DFT results

We ran DFT (r2SCAN) on triclinic Ta3CoN in P-1 and found that its DOS at the Fermi level is 0.67 per eV per atom.
When tetragonal IrCuIn4 in I4/mcm is calculated with DFT (r2SCAN), the formation energy per atom is -0.1 eV per atom.
When triclinic C15H13N3O2S in P-1 is calculated with r2SCAN+rVV10, the per-atom electron population of the occupied C(2p) states is 2.8, the occupied C 2p band centre relative to the VBM is -5.07 eV, the per-atom electron population of the occupied H(1s) states is 0.7, the occupied H 1s band centre relative to the VBM is -6.01 eV, the per-atom electron population of the occupied O(2p) states is 4.8 and the occupied O 2p band centre relative to the VBM is -4.11 eV.
We ran r2SCAN+rVV10 on monoclinic Tl3Dy2AcTe6 in C2/m and found that its valence-band separation Ev1 − Ev2 is 0.88 eV.